Crystal, Space group, System, Functional, Remark, CBM depth below vacuum [eV], expt.
SrCeO3, "P3m1, trigonal", "(11-20) face, 9.6 Å film", HSE06 hybrid DFT, -, 1.5, -
ZrSiO4, I-4m2, "(100) surface, 5.6 Å film", HSE06@PBE, -, 2.2, -
Sn3ZnO4, "Pmm2, orthorhombic", "2D sheet, 3 layers", PBE+D3(BJ), doubtful, 2.9, -
Cd5S4Se, R3m, "(11-20) surface, 8.3 Å film", GGA-PBEsol, -, 4.3, -
diamond-cubic Ge, -, "(001) face, 8.6 Å film, hydrogen-capped", HSEsol, -, 3.4, -
InGaSe2, "P-3m1, trigonal", "2D sheet, 1 layer", r2SCAN+D3(BJ), doubtful, 4.3, -
beta-Si3N4, -, "(0001) face, 4.4 Å film", GGA-PBEsol, -, 4.7, Si3N4 (amorphous): electron affinity 2.1 eV
SnO2, "P3_221, trigonal", "(0001) face, 8.4 Å film", GGA-PBEsol, -, 5.6, SnO2 (P42/mnm): electron affinity 4.3 eV
BiSbTe3, "R3m, rhombohedral", "2D sheet, 2 layers", PBEsol+D3(BJ), -, 4.3, -
zinc-blende CdSe, "F-43m, cubic", "(110) face, 6.6 Å film", revPBE, -, 4.0, CdSe (P63mc): electron affinity 4.95 eV (approximate value)
rutile (TiO2), -, "(100) face, 11.5 Å film", optB86b-vdW, -, 5.7, "TiO2 (rutile, P42/mnm): electron affinity 3.9 eV (approximate)"
CdZn2S3, "I-4m2, tetragonal", "(100) face, 7.9 Å film", HSE06@PBE, -, 3.7, -
zinc-blende InP, "F-43m, cubic", "(110) face, 10.5 Å film", GGA-PBE, -, 4.1, "electron affinity 4.38 eV (single crystal, (110) face, photoelectric threshold minus gap)"
InAl3N4, "P3m1, trigonal", "(11-20) face, 8.0 Å film", r2SCAN+D4, -, 3.7, -
Ga3Al2AsSb4, "Cm, monoclinic", "(010) face, 8.6 Å film", GGA-PBEsol, -, 4.1, -
SnGeO4, "P-42_1m, tetragonal", "(100) face, 9.3 Å film", PBE+D3(BJ), -, 6.5, -
GaAlO3, "R-3, rhombohedral", "(10-11) face, 8.1 Å film", HSE06@PBE, -, 4.3, -
MgZnSe2, "R3m, rhombohedral", "(11-20) face, 8.3 Å film", r2SCAN meta-GGA, -, 3.4, -
rock-salt CdS, "Fm-3m, cubic", "(001) face, 10.8 Å film", vdW-DF2, -, 5.2, CdS (P63mc): electron affinity 4.5 eV
CsInTe3, "P2_1/c, monoclinic", "(010) face, 6.6 Å film", GGA-PBE, -, 2.8, -
BiBr3, -, 2D sheet, HSE06@PBE, -, 4.0, -
InS, -, 2D sheet, PBE+D3, -, 3.7, -
CoCl2, -, 2D sheet, r2SCAN meta-GGA, -, 5.3, -
high-pressure rhombohedral KO3Cl, -, "(11-20) face, 11.4 Å film", LAK, -, 0.9, -
AlGaPAs, Pmc21, "(010) surface, 6.8 Å film", MS2, -, 4.0, -
Zr4S4TeSe3, -, 2D sheet, HSE06 hybrid DFT, doubtful, 4.9, -
CdI2-type MgI2, -, "2D sheet, 1 layer", HSE06+D3(BJ), -, 2.4, -
wurtzite AlP, -, "(10-10) face, 6.7 Å film", optB88-vdW, -, 4.1, -
InGaO3, R-3, "(0001) surface, 14.1 Å film", vdW-DF-C09, -, 4.6, -
PbCd4S5, "C2/m, monoclinic", "(010) face, 3.9 Å film", r2SCAN meta-GGA, -, 3.6, -
Cr2NCl, "P3m1, trigonal", "(11-20) face, 4.7 Å film", GGA-PBEsol, doubtful, 4.5, -
β-GaTe, -, "2D sheet, 2 layers", rev-vdW-DF2, -, 4.3, -